Simulation summary

bare amorphous InGaZnO4, surface O atom (bonded to Ga and In, and to Ga of the adsorbate; 0.2 Å below the adsorbate-free surface's top heavy atom) beside reacted GaMe3 (split into C2H6Ga (on O) and CH3 (on Ga)), coverage 0.86 per nm²
functional: r2SCAN ΔSCF on r2SCAN+rVV10 geometries
remark: its lab check passed, but had no case like this; one small patch, and a learned potential made the glass; other products may be lower
O 1s core-level binding energy (CLBE, from the surface's pre-adsorption vacuum level, aligned to one measured peak): 536.86 eV
O 1s binding energy shift relative to the substrate peak: 0.82 eV
O 1s initial-state shift vs. the substrate line: 0.62 eV
final-state (screening) contribution to the O 1s binding energy shift from the substrate line: 0.20 eV

ruthenium aluminide [Pm3̄m], freestanding 1.04 nm thick membrane with (100) surface orientation, made, 7-atomic-layer slab, Al termination on both surfaces, ordered O overlayer adsorbed on the upper one at a coverage of 5.6 atoms/nm²
functional: r²SCAN
relaxed d_1,2 (top layer = 1): 1.397 Å
relaxed d_2,3 (top layer = 1): 1.518 Å
relaxed d_3,4 (top layer = 1): 1.469 Å

hydroxylated monoclinic HfO₂ (001) facet with 7.6 μ-OH groups per nm², surface Hf atom (bonded to 6 O, and to O of the adsorbate; 1.1 Å below the adsorbate-free surface's top heavy atom) beside the adsorbed product of the step O-Hf(NEtMe)3* + H2O → O-Hf(NEtMe)2(OH)* + HNEtMe (earlier: Hf(NEtMe)4 binds at O-H and loses NEtMe as HNEtMe), at a coverage of 0.95/nm²
functional: PBEsol ΔSCF on r2SCAN+rVV10 geometries
remark: its lab check passed, but had no case like this; the product may have lower forms; less sure for a transition metal in a compound
Hf 4f7/2 binding energy shift relative to the substrate peak: -0.10 eV

AlH₃ on the (111) surface of iridium
functional: r2SCAN+rVV10//rev-vdW-DF2
remark: the same calculation in rev-vdW-DF2 missed its lab check; a bond is so stretched that an adsorbate may be little more than its pieces
binding energy to the surface (negative if bound): -4.87 eV
formation energy referenced to solid aluminum and H₂ gas: -3.33 eV

CH₃C(CH₂)CH₃* → CH₃C(CH₂)CH₂* + H* on the N-terminated ε-TaN(101̄1) surface
functional: rev-vdW-DF2
remark: this method missed its lab check
reaction barrier measured from the adsorbed reactant: 0.59 eV
apparent activation energy relative to the gas-phase reactant: -1.33 eV

clean (100) surface of TiN, reaction [C4H7O]* + Mo(cht)(CO)3 → [C4H7O]Mo(cht)(CO)2* + CO (Mo(cht)(CO)3 = tricarbonyl(cycloheptatriene)molybdenum) at a full inhibitor layer of butanal (bound by butanal → C4H7O* + ½ H2; 5.6 per nm²), supercell area 1.78 nm², p_gas = 10 Pa
functional: transition-state theory on r2SCAN+rVV10
remark: not checked against measurements; a spectator ligand has slipped on or left its metal; with estimated vibrations
log10 of the back-reaction rate constant in s⁻¹ at 250 °C: 8.1
log10 of the reaction probability at 250 °C: -30.4

amorphous In-Ga-Zn oxide (In:Ga:Zn = 1:4:1), Ga atom (bonded to 5 O; 3.74 Å from the defect) at an O vacancy holding one H (charge -1; as H on metal; the missing O was bonded to 3 Ga; nearest metals Ga at 1.5 Å, Ga at 1.6 Å, Ga at 2.1 Å, Ga at 2.7 Å and Ga at 3.4 Å)
functional: r²SCAN
remark: not checked against measurements; a learned potential made the glass; metals trap two of the electrons, and in HSE06 such forms are almost never as stable as charge +1; without the cell's charged background, about 0.2 eV higher per unit of positive charge; with the core hole its sign may differ
initial-state Ga 1s core-level binding energy shift relative to the Ga average in the defect-free film: -0.01 eV
initial-state Ga 1s core-level binding energy shift relative to the same atom in the defect-free structure: -0.22 eV

hexagonal gallium nitride, arsenic interstitial
functional: r²SCAN
remark: the spin is unsure; a lower state may be missing
number of unpaired electrons in the +3 charge state: 0.0
number of unpaired electrons in the +1 charge state: 0.0
number of unpaired electrons in the 0 charge state: 1
number of unpaired electrons in the -1 charge state: 0.0
local magnetic moment on the As atom in charge state 0, within its PAW sphere: 0.31 μ_B

tetragonal SrTiO3 [I4/mcm], Cu on Ti's site, charge -1, spin 1, about C1 symmetry, nucleus: O with 1 Ti at 1.88 Å, 1 Cu at 1.99 Å and 3 Sr at 2.65 to 2.73 Å, 1.99 Å from the atom with the most spin, mean of 3 alike
functional: HSE
remark: some of the distortion may be the host's own
p-orbital spin population in the atom's PAW sphere: 0.103 electrons

dissociative electron attachment to gas-phase CH₂ClCH₂Cl yielding Cl⁻ and CH₂ClCH₂, parent molecule: 1,2-dichloroethane
functional: B2GP-PLYP-D3(BJ)//ωB97X-D3(BJ)
remark: not checked against measurements
thermodynamic threshold (T = 0 K): -0.06 eV

electron-attachment-induced fragmentation of vapor-phase RuH(CO)₃ into Ru(CO)₃⁻ and neutral H
functional: CCSD(T)//ωB97X-D3(BJ)
remark: not checked against measurements
thermodynamic threshold (T = 0 K): 0.75 eV

reaction intermediate of Nb(CH₃O)₅ + AlH₃ → NbH(CH₃O)₄ + AlH₂(CH₃O) (ligand exchange, gas phase), S = 0, new bonds formed and old bonds not yet broken
functional: PBE0-D3(BJ)//ωB97X-D3(BJ)
remark: not checked against measurements
enthalpy at 298 K with respect to the infinitely separated reactants: -168.1 kJ mol⁻¹

native oxide of Co metal (wurtzite CoO(0001) model, 5.7 bridging OH groups per nm²), reaction HfCl4 → HfCl3* + Cl* at a full inhibitor layer of acetylacetone (enol) (bound by Hacac + OH* → C5H7O2* + H2O; 2.8 per nm²), less one molecule per cell,, simulation cell cross-section 1.40 nm²
functional: r2SCAN+rVV10
remark: an unconfirmed saddle
TS bond length of the reacting Cl–Co pair: 2.31 Å

polar orthorhombic (Pca21) ZrO2 with Sn on 6.25% of the cation sites, stress-free, one quasi-random Zr30Sn2O64 cell
functional: GGA-PBEsol
remark: not checked against measurements
calculated E_gap (counting any defect levels): 3.55 eV

H-saturated Si(001)-(2×1) surface, reaction GeCl2(g) + H* → GeHCl2* (insertion in a surface bond) at a surface Ge atom next to Si, slab area 2.36 nm² per cell
functional: transition-state theory on HSE06-D3(BJ)//r2SCAN+rVV10 with a CCSD(T) cluster correction
remark: not checked against measurements
log10(k/s⁻¹) from the adsorbed state at 800 °C: 6.6
log10(k/s⁻¹) from the adsorbed state at 1000 °C: 7.5

substitutional C at a lattice site 4.0 Å below the stepped Mo(321) surface, off-site relaxation of C
functional: RPBE on rescaled rev-vdW-DF2 geometries
remark: the same calculation in rev-vdW-DF2 missed its lab check on pure metals
substitution energy of C for Mo (C referenced to gas-phase CH₄ minus 2 H₂, Mo to solid Mo): 4.00 eV